Calculated properties

## Sc3BPb (R-3m), point defect As(Pb), 1 in 7
PET-OMat-S (machine-learned potential) results
substitution energy E_sub: -0.4 eV

## Pd3In (Pm-3m), Cu substituting for Pd, 1 in 24
MACE-MPA-0 (machine-learned potential) results
substitution energy E_sub: 0.1 eV